We ran RPBE//r2SCAN+rVV10 on a rearranged form of amorphous SiO2 with free OH, after adsorbing 0.7 HCl per nm² (1.45 nm² cell) (remark: a rebuilt layer, which a real surface needn't reach; one patch of a glass that a learned potential made) and found that its vacuum-level shift ΔE_vac from the unmodified surface, with the slab-interior potential as reference is 0.04 eV.